DFT results

Within r2SCAN meta-GGA, La$_3$ZnO$_6$ (Cmc2$_1$, No. 36) is found to have a net magnetic moment of 0.10 μB/atom.
Within r2SCAN meta-GGA, P2O5 (Fdd2) is found to have a net magnetic moment of 0.00 μB/atom.
Mn4Al5 (C2/m) was studied in r2SCAN meta-GGA, where its net magnetic moment equals 0.00 μB/atom.
Within rev-vdW-DF2, rhombohedral antimony tritelluride is found to have a net magnetic moment of 0.00 μB/atom.
Within HSE06 hybrid DFT, hexagonal dilithium peroxide (P6$_3$/mmc, No. 194) is found to have a net magnetic moment of 0.00 μB/atom.
Within r2SCAN0, yavapaiite-type BaGe(PO$_4$)$_2$ is found to have a net magnetic moment of 0.00 μB/atom.
orthorhombic zinc monoarsenide was studied in r2SCAN meta-GGA, where its net magnetic moment equals 0.00 μB/atom.
Within r2SCAN+U, TbMnO$_4$ (I4$_1$/amd, No. 141) (remark: 4f moments left out) is found to have a net magnetic moment of 0.00 μB/atom.
Lu3AlO6 (R-3) was studied in r2SCAN meta-GGA, where its net magnetic moment equals 0.00 μB/atom.
Within optB86b-vdW, GaOF (P4$_1$2$_1$2, No. 92) is found to have a net magnetic moment of 0.00 μB/atom.
K$_2$P (R$\bar{3}$m, No. 166) was studied in r2SCAN meta-GGA, where its net magnetic moment equals 0.00 μB/atom.
Ta$_2$MoOs (Fm$\bar{3}$m, No. 225) was studied in r2SCAN meta-GGA, where its net magnetic moment equals 0.00 μB/atom.
Within r2SCAN meta-GGA, L12 triiron aluminide is found to have a net magnetic moment of 1.80 μB/atom. As measured, Fe3Al (Fm-3m) has a saturation moment per atom of 1.3 μB.
Within r2SCAN meta-GGA, V$_2$RuPt (Cmmm, No. 65) is found to have a net magnetic moment of 0.00 μB/atom.
Within r2SCAN meta-GGA, Fe$_4$Al$_3$ (P1, No. 1) (remark: the magnetic order is undecided) is found to have a net magnetic moment of 0.00 μB/atom.
Within r2SCAN meta-GGA, CaAuBi (P63mc) is found to have a net magnetic moment of 0.00 μB/atom.
Within r2SCAN meta-GGA, tetragonal calcium titanium oxide perovskite is found to have a net magnetic moment of 0.00 μB/atom.
Within r2SCAN meta-GGA, Zr$_4$AuIn$_3$ (P4/mmm, No. 123) is found to have a net magnetic moment of 0.00 μB/atom.
ZrMn4P2 (P42/mnm) was studied in r2SCAN meta-GGA, where its net magnetic moment equals 0.00 μB/atom.
MnFe$_2$Ga$_3$ (P4/mmm, No. 123) was studied in r2SCAN meta-GGA, where its net magnetic moment equals 0.00 μB/atom.
hexagonal PuGa$_3$ was studied in r2SCAN meta-GGA, where its net magnetic moment equals 0.00 μB/atom.
RuSn (P213) was studied in r2SCAN meta-GGA, where its net magnetic moment equals 0.00 μB/atom.
Hg2CdS3 (Cc) was studied in r2SCAN+rVV10, where its net magnetic moment equals 0.00 μB/atom.
Sr$_5$Bi$_2$O$_2$ (P4/mmm, No. 123) was studied in r2SCAN+rVV10, where its net magnetic moment equals 0.00 μB/atom.
Within r2SCAN meta-GGA, cesium tetrathioarsenate (I$\bar{4}$3m, No. 217) is found to have a net magnetic moment of 0.00 μB/atom.
Within r2SCAN+rVV10, NaAgMnTe$_2$ (P3m1, No. 156) is found to have a net magnetic moment of 0.00 μB/atom.
Y2Ir2Si (Immm) was studied in r2SCAN meta-GGA, where its net magnetic moment equals 0.00 μB/atom.
ZrAl$_4$C$_4$ (P$\bar{3}$m1, No. 164) was studied in r2SCAN meta-GGA, where its net magnetic moment equals 0.00 μB/atom.
Within r2SCAN meta-GGA, monoclinic RuHfSr2O6 (P2_1/c, monoclinic) (remark: the magnetic order is undecided) is found to have a net magnetic moment of 0.20 μB/atom.
TbAuGe (P6$_3$mc, No. 186) was studied in r2SCAN meta-GGA (remark: 4f moments left out), where its net magnetic moment equals 0.00 μB/atom.
PrUN$_2$ (R$\bar{3}$m, No. 166) was studied in r2SCAN meta-GGA (remark: 4f moments left out), where its net magnetic moment equals 0.00 μB/atom.
AgZn$_2$GaS$_4$ (I$\bar{4}$2m, No. 121) was studied in r2SCAN meta-GGA, where its net magnetic moment equals 0.00 μB/atom.